[r²SCAN] HfTaCu2Ge4 (P4mm): worst-axis ρ_0λ = 82.0 ×10⁻¹⁶ Ω m²
[HSE] C8H10I2 (C2/c): theoretical band gap = 4.37 eV
[r2SCAN+rVV10 shifted to the HSE06 gap] BeCl4Sn (Pmn21): photon energy at which the direct absorption coefficient reaches 1 μm⁻¹ = 4.07 eV, theoretical absorption onset relative to the band gap = 0.12 eV, photon energy at which the direct absorption coefficient reaches 10 μm⁻¹ = 4.14 eV, coefficient of direct absorption for 589 nm light = 0.00 per μm, theoretical maximum power conversion efficiency of a 0.5 μm thick solar cell from direct absorption = 0.0 %
[r²SCAN] HfPtSi2 (Cmcm): average QTAIM charge of Hf = 1.63 e, average QTAIM charge of Pt = -2.41 e, average QTAIM charge of Si = 0.39 e
[r2SCAN shifted to the HSE06 gap] Ag2GaInO4 (P-3m1): refractive index at 589 nm (E ⊥ c) = 2.32, refractive index along the c axis at 589 nm = 2.21
[r²SCAN] AlAu3V12 (Pmmm): enthalpy of formation = -0.15 eV/atom
[r²SCAN] AsGe3LaRh6 (P-6m2): germanium 4s occupation number per atom = 1.3, band center ε_4s − E_F of occupied Ge states = -9.38 eV, germanium 4p occupation number per atom = 2.7, band center ε_4p − E_F of occupied Ge states = -3.99 eV, arsenic 4s occupation number per atom = 1.5, band center ε_4s − E_F of occupied As states = -12.79 eV
[r2SCAN+rVV10] Ba2S6U (P42/nmc): barium 5p occupation number per atom = 6.0, Ba 5p-band center vs. VBM (occupied states) = -13.32 eV, uranium 6d occupation number per atom = 2.5, uranium 5f occupation number per atom = 2.9, U 5f-band center vs. VBM (occupied states) = -1.00 eV, sulfur 3p occupation number per atom = 4.6